Computed values

TiNbO4 [Cmmm], +3% biaxial strain in the (001) plane; SevenNet-0 (machine-learned potential); E_strained − E_unstrained: 20.23 meV atom⁻¹; mean in-plane stress σ_∥ (positive = tensile): 9.243 GPa
WSSe [P-3m1], -2.4% biaxial strain in the (0001) plane; PBE+D3(BJ); E_strained − E_unstrained: 19.04 meV atom⁻¹; mean in-plane stress σ_∥ (positive = tensile): -7.019 GPa
wurtzite BN, -2.25% biaxial strain in the (0001) plane, other dimensions held; PET-OMat-S (machine-learned potential); E_strained − E_unstrained: 21.69 meV atom⁻¹; mean in-plane stress σ_∥ (positive = tensile): -26.86 GPa
In2NP [P3m1], +2.25% shear strain between [11-20] and [0001]; PET-OMAD-S (machine-learned potential); E_strained − E_unstrained: 0.874 meV atom⁻¹; σ_shear: 0.606 GPa
ordered Ge0.25Si0.75O2 [C2], +0.8% biaxial strain in the (001) plane; rigid-ion Morse (force field); E_strained − E_unstrained: 0.218 meV atom⁻¹; mean in-plane stress σ_∥ (positive = tensile): 0.281 GPa
HfNbAlC [P-3m1], -1.5% uniaxial strain along [0001]; PET-MAD-S 1.6 (machine-learned potential); E_strained − E_unstrained: 3.006 meV atom⁻¹; uniaxial stress (tension positive): -4.033 GPa
HfSnS4 [P-3m1], +2.4% biaxial strain in the (0001) plane, other dimensions held; PET-OMat-S+D3(BJ) (machine-learned potential); E_strained − E_unstrained: 13.34 meV atom⁻¹; mean in-plane stress σ_∥ (positive = tensile): 3.747 GPa
Hf4NbN5 [I4/mmm], +1.2% biaxial strain in the (100) plane; PET-OMat-S (machine-learned potential); E_strained − E_unstrained: 4.536 meV atom⁻¹; mean in-plane stress σ_∥ (positive = tensile): 5.255 GPa
Sn2GeSi3N8 [Pm], -3.6% uniaxial strain along [001]; DFT-PBE; E_strained − E_unstrained: 8.868 meV atom⁻¹; uniaxial stress (tension positive): -5.623 GPa
ZrTiSe2Te2, sheet, +1.5% biaxial strain in its plane; PET-MAD-S 1.6 (machine-learned potential); E_strained − E_unstrained: 3.960 meV atom⁻¹; mean in-plane 2D stress (positive = tensile): 0.988 N/m
ordered W0.6Mo0.4N [Cm], +1% biaxial strain in the (100) plane, other dimensions held; DFT-r2SCAN (remark: doubtful); E_strained − E_unstrained: 5.188 meV atom⁻¹
NbW6 [Fmmm], -3% uniaxial strain along [100], other dimensions held; DFT-PBEsol; E_strained − E_unstrained: 25.37 meV atom⁻¹; uniaxial stress (tension positive): -17.35 GPa
LuPtSn [P-62m], +2% biaxial strain in the (0001) plane; PET-MAD-S 1.6 (machine-learned potential); E_strained − E_unstrained: 6.926 meV atom⁻¹; mean in-plane stress σ_∥ (positive = tensile): 2.609 GPa
Ba2SnTiO6 [Amm2], +1% biaxial strain in the (001) plane; PET-MAD-S 1.6 (machine-learned potential); E_strained − E_unstrained: 2.666 meV atom⁻¹; mean in-plane stress σ_∥ (positive = tensile): 3.087 GPa
ordered In0.75Ga0.25P [Amm2], +0.75% biaxial strain in the (001) plane; PET-MAD-S 1.6 (machine-learned potential); E_strained − E_unstrained: 0.767 meV atom⁻¹; mean in-plane stress σ_∥ (positive = tensile): 0.670 GPa
Cd7S5Se2 [R3m], -3% biaxial strain in the (0001) plane; DFT-PBE; E_strained − E_unstrained: 14.06 meV atom⁻¹; mean in-plane stress σ_∥ (positive = tensile): -2.781 GPa
La2NP [R-3m], +0.5% biaxial strain in the (0001) plane; DFT-PBE; E_strained − E_unstrained: 0.544 meV atom⁻¹; mean in-plane stress σ_∥ (positive = tensile): 0.799 GPa
CdSn3O4, free-standing 2D crystal, +1% uniaxial strain in its plane, at right angles to a shortest lattice vector; DFT-PBEsol; E_strained − E_unstrained: 0.580 meV atom⁻¹; 2D uniaxial stress σ (positive in tension): 0.624 N/m
MnFeBr4, free-standing 2D crystal, +4% uniaxial strain in its plane, at right angles to a shortest lattice vector; DFT-PBE (remark: doubtful: it includes the strain energy of another functional's geometry); E_strained − E_unstrained: -2.657 meV atom⁻¹
ordered W0.125Mo0.875 [P2/m], +2.4% biaxial strain in the (100) plane; DFT (LDA) (remark: doubtful); E_strained − E_unstrained: 22.75 meV atom⁻¹
Sb2STe2 [R3m], +0.5% biaxial strain in the (0001) plane; DFT (LDA); E_strained − E_unstrained: 0.378 meV atom⁻¹; mean in-plane stress σ_∥ (positive = tensile): 0.423 GPa
GaAs, +0.75% biaxial strain in the (110) plane; PBEsol+D3(BJ); E_strained − E_unstrained: 1.019 meV atom⁻¹; mean in-plane stress σ_∥ (positive = tensile): 1.271 GPa
NbOI2 [C2], -3% uniaxial strain along [001], other dimensions held; PBE+D3(BJ); E_strained − E_unstrained: 7.527 meV atom⁻¹; uniaxial stress (tension positive): -3.108 GPa
NbSi2C3 [I-4m2], -3% uniaxial strain along [001], other dimensions held; PET-OMat-S (machine-learned potential); E_strained − E_unstrained: 10.88 meV atom⁻¹; uniaxial stress (tension positive): -10.07 GPa